Simulation summary

1. unsupported (011) nanosheet comprising 5 cationic layers of orthorhombic Pca21-Hf0.5Zr0.5O2, polar axis c, Hf and Zr in alternate planes, bare: r2SCAN+rVV10 (remark: not checked against measurements; it may have no barrier to the lower form; only metastable) average bond length of 2-fold coordinated O at the positive polar surface 2.01 angstrom, ⟨q_Bader⟩ of O_2c at the positive polar surface -1.28 e, average bond length of 3-fold coordinated O at the positive polar surface 2.15 angstrom, ⟨q_Bader⟩ of O_3c at the positive polar surface -1.32 e
2. CH3N(CH)CH3* dissociation to N(CH3)2* + CH* on Al3Ti(110)-Al: rev-vdW-DF2 (remark: not checked against measurements) reaction energy with each species adsorbed separately -0.86 eV
3. a-InGaZnO (In:Ga:Zn = 2:1:2), Zn atom (bonded to 4 O; 3.69 Å from the defect) at an O vacancy (charge 0; the missing O was bonded to 1 In, 1 Ga and 1 Zn; nearest metals Ga at 1.5 Å, Zn at 1.6 Å, In at 2.2 Å, Zn at 3.3 Å and Zn at 3.4 Å): LAK on r2SCAN geometries (remark: such values missed their lab check; a learned potential made the glass) ⁶⁷Zn quadrupole coupling constant (C_Q) 17.2 MHz
4. the aqueous reaction H3PO4 + Al(OH)2(SbH2)(H2O) → P(O)(OH)2(OAl(OH)2(H2O)) + SbH3, undissociated molecules at 1 mol/L in pure water, no explicit solvent: ωB97M-V/C-PCM//B3LYP-D4 (remark: checked against only a few measurements) ΔG_rxn at 25 °C -128.1 kJ/mol
5. amorphous gallium-zinc oxide (5:1 Ga:Zn), H atom (no metal; nearest O at 2.31 and 2.46 Å) with the most spin in its sphere at an O vacancy holding two H (charge +1; as unbonded H and H on metal; the missing O was bonded to 3 Ga; nearest metals Ga at 1.7 Å, Ga at 2.1 Å, Ga at 2.5 Å, Ga at 3.0 Å and Ga at 3.4 Å): HSE06 on r2SCAN geometries (remark: a learned potential made the glass; this form is never the stable one in HSE06) isotropic part of the ¹H hyperfine tensor 1293 MHz, principal ¹H hyperfine coupling constant of least magnitude 1287 MHz, intermediate-magnitude principal value of the ¹H hyperfine tensor 1294 MHz, principal hyperfine parameter A_ii of ¹H (largest in magnitude) 1297 MHz
6. AlCl3 on an isolated monolayer of WSe2, coverage 0.66 per nm², intact: r2SCAN+rVV10 d_min(Al_ads-Se_surf) 2.67 angstrom, largest change in d(Al–Cl) from the free to the adsorbed molecule 0.031 angstrom
7. IGZO in P2/m, no. 10, nitrogen-for-oxygen substitution, with its cations ordered, on the O site with 2 Ga + 2 Zn neighbours at a mean 2.03 Å, net spin 1 μB at charge 0 and 0 μB at charge -1: HSE06 (remark: such barriers missed their lab check, and real ones can be far lower) classical electron capture barrier at charge 0 from the configuration coordinate diagram 0.02 eV, activation barrier for capture of an electron at charge 0, Marcus model 0.01 eV, classical activation energy for hole capture at charge -1, from the CC diagram 0.54 eV, non-radiative hole-capture barrier by Marcus theory, starting from charge state -1 0.24 eV
8. bare ruthenium(0001), reaction Hf(NMe2)4 → Hf(NMe2)3* + NMe2* (Hf(NMe2)4 = tetrakis(dimethylamido)hafnium) at a full inhibitor layer of butylphosphonic acid (bound by BuPO3H2 → PC4H10O3* + ½ H2; 5.7 per nm²), less one molecule per cell,, 1.57 nm² cell, gas at 10 Pa: transition-state theory on r2SCAN+rVV10 (remark: not checked against measurements; a surface atom is drawn up, over an unknown barrier; from a constrained structure, not a true saddle; the final products' energy is unknown; the reference layer relaxed to a lower form; with estimated vibrations) log10(net TOF / s⁻¹) at 150 °C, without competing reactions -75.1, log10(net TOF / s⁻¹) at 250 °C, without competing reactions -62.1, log10(net TOF / s⁻¹) at 350 °C, without competing reactions -53.1
9. gas-phase reaction Ta(NMe2)5 → TaH(NMe2)4 + MeN=CH2: ωB97M(2)//PBE0-D3(BJ) (remark: not checked against measurements) reaction enthalpy at 298 K 161.5 kJ/mol
10. the reaction BH3* + I* → BH2* + HI* on Mo(321): optB88-vdW//rev-vdW-DF2 (remark: not checked against measurements) reaction energy with each species adsorbed separately 1.82 eV
11. reaction of WOCl4 with SiHCl3 to form WO(SiCl3)Cl3 and HCl in the gas phase: PW6B95-D3(BJ)//ωB97X-D3(BJ) (remark: not checked against measurements) enthalpy of reaction at 298 K 66.7 kJ/mol
12. the gas-phase dissociation SCl⁻ → S + Cl⁻: ωB97M-V//ωB97X-D3(BJ) (remark: not checked against measurements) D(0 K) 1.90 eV
13. the aqueous cleavage of the P-O bond of PO(OH)2-OSi(OH)3 (a cluster model of phosphosilicate glass) by H3PO4, 3 further explicit waters, etchant at 1 mol/L, direct path with no adduct: LC-ωPBE-D3(BJ)/SMD//B3LYP-D4 (remark: this method missed its lab check) Gibbs free energy barrier at 25 °C (largest rise from the reactants or any preceding minimum) 159.3 kJ/mol, log10 of the per-bond transition state theory rate in s⁻¹ at 25 °C in 1 M etchant -15.1
14. W(110) with 0.9×10¹⁴ Cl/cm² on its terrace, etch step *WOCl + *Cl → WOCl2(g) (the W is an adatom, and takes Cl from the terrace), 1.13 nm² cell: transition-state theory on r2SCAN+rVV10 (remark: not checked against measurements; a higher saddle may lie on the way; a lower path may exist; the products lie above the transition state) log10 of the barrier-crossing rate constant in s⁻¹ at 25 °C -10.5, log10 of the barrier-crossing rate constant in s⁻¹ at 250 °C -0.4, log10 of the barrier-crossing rate constant in s⁻¹ at 600 °C 5.0
15. indium arsenide, interstitial palladium atom: DD-RSH-CAM r_min(Pd–As), charge state q = +1 2.54 angstrom, r_min(Pd–As), charge state q = 0 2.57 angstrom
16. oxygen interstitial (O_i) in amorphous In-Ga oxide with In:Ga = 2:1, at a site where it rests at charge 0 as a peroxide ion, with O bonded to Ga at 2.07 Å, In at 2.31 Å, In at 2.55 Å, and O bonded to In at 2.14 Å, In at 2.19 Å: DD-PBE0 (remark: a learned potential made the glass; not checked against measurements, and a related check on crystals missed; one site in one model) (0/2-) defect level below the bottom of the conduction band 1.02 eV, (0/2-) defect level above the top of the valence band 2.20 eV
17. single Pt adatom on Pt(111) at an O coverage of 0.25 ML: PBEsol (remark: the same calculation in r2SCAN+rVV10 missed its lab check on metal adatoms; the adatom is metastable, as it's lower once it enters or rearranges the surface; the added element's arrangement is assumed) adatom adsorption energy, E_ads = E(slab+atom) − E(slab) − E(atom) -4.526 eV
18. a-HfO2 (6.7 OH/nm²), N atom (bonded to 2 C and Hf) of intact adsorbed HfCp(NMe2)3, coverage 0.84 per nm²: r2SCAN on r2SCAN+rVV10 geometries (remark: one small patch, and a learned potential made the glass; at best metastable, as a reacted form is lower; a bond of the surface opens) initial-state Bader charge of N (no core hole) -1.31 e, Bader charge of N with the core hole (hole charge included) -1.20 e, Bader electrons gained by the adsorbate upon core-hole creation (overestimates the charge transfer) 0.13
19. CH2CHCH2* + O* → CH2CCH2* + OH* on Cu(111): harmonic transition-state theory on optB88-vdW//rev-vdW-DF2 (remark: the same calculation in rev-vdW-DF2 missed its lab check on barriers) log10 of the forward rate constant in site⁻¹ s⁻¹ at 200 °C and unit coverages 1.7, log10 of the forward rate constant in site⁻¹ s⁻¹ at 300 °C and unit coverages 3.7, log10 of the forward rate constant in site⁻¹ s⁻¹ at 400 °C and unit coverages 5.0, log10 k_b (s⁻¹ per site, unit coverages) at 300 °C 7.1
20. electron-induced dipolar dissociation of gaseous C2H5 into H⁻ and rearranged CH3CH⁺, parent molecule: ethyl radical: PBE0-D3(BJ)//ωB97X-D3(BJ) (remark: not checked against measurements) thermochemical threshold at 0 K 11.29 eV
21. a-SiCN:H (39 at.% H, Si36N22C28H54), reaction Si-C + H2 → Si-H + H-C of one molecule with one Si-C bond, at one 1.92 Å bond picked for a low transition state, with the attacked Si bonded to 2 N and 2 C, and the leaving C to 1 H and 3 Si at angles of 93°, 102° and 146° to the bond, at the transition state: r2SCAN+rVV10 (remark: the glass is a bond-switching model; other bonds change too) imaginary frequency ω_i of the unstable mode in an otherwise rigid glass 1401 cm⁻¹, distance between the attacked Si and the leaving C 2.21 angstrom, Si(attacked)–H(attacking, from the molecule) distance 1.78 angstrom, internuclear distance r between the attacking and transferred H atoms of the molecule 1.02 angstrom, distance between the leaving C and the transferred H 1.46 angstrom
22. a free-standing (100) film of 6 cation layers cut from rutile (P42/mnm) TiO2, 2×2 cell, with 1 × (O replaced by 2 F) on each face per 54 Å² cell: one-shot HSE06 on r2SCAN+rVV10 orbitals and geometries (remark: this method missed its lab check; the k-mesh can miss a band edge) bulk-based ionization potential (IP) of the surface with higher E_vac 8.57 eV, ionization energy (IE) from the bulk VBM to the lower of the two faces' vacuum levels 8.54 eV
23. interstitial Sn in a-SiOₓ with stoichiometry parameter x = 1.5, mean over cells' lowest sites: DD-PBE0 on r2SCAN geometries (remark: not checked against measurements; the glass is a bond-switching model) (2+/+) defect level above the top of the valence band 1.48 eV, (+/0) defect level above the top of the valence band 2.74 eV
24. diamond cubic Si in Fd-3m, Pt on Si's site next to interstitial O, charge +1, spin 1/2, about Cs symmetry, nucleus: Si with 3 Si at 2.36 to 2.39 Å and 1 Pt at 2.37 Å, 2.37 Å from the atom with the most spin, mean of 2 alike: HSE06 (remark: probably depends on the cell's size; the isotropic part lacks core polarization) eigenvalue of A(²⁹Si) closest to zero -2.39 MHz, ²⁹Si A-tensor principal component of second-largest magnitude -3.65 MHz, largest-magnitude principal component of A(²⁹Si) -31.2 MHz